With DD-PBE0 on HSE06 geometries, we obtain for the vacancy–hydrogen complex (V_Si–H_i) in β-silicon carbide (3C, charge state 0, S = 3/2, approx. C_3v symmetry) (remark: such values missed their lab check; a state with opposed spins is lower; not HSE06's ground state; not corrected for spin contamination) a zero-field splitting D (spin-spin part only) of 1252 MHz and a size of the zero-field splitting E (spin-spin part only) of 0.00 MHz.